Al6GaP4As3 (space group No. 160) | DFT-r2SCAN | frequency of the lowest Γ-point optical mode (negative values denote imaginary frequencies) 47.53 cm⁻¹ | relative permittivity ε_r (electronic contribution, averaged over directions) 7.990 | static refractive index n(0) averaged over directions 2.827
TaGaO4 (space group No. 65) | DFT (LDA) | frequency of the lowest Γ-point optical mode (negative values denote imaginary frequencies) 105.1 cm⁻¹
HfZn2O4 (space group No. 65) | DFT (LDA) | frequency of the lowest Γ-point optical mode (negative values denote imaginary frequencies) 69.83 cm⁻¹
HgMg3Te4 (space group No. 215) | PET-OMat-S (machine-learned potential) | frequency of the lowest Γ-point optical mode (negative values denote imaginary frequencies) 29.04 cm⁻¹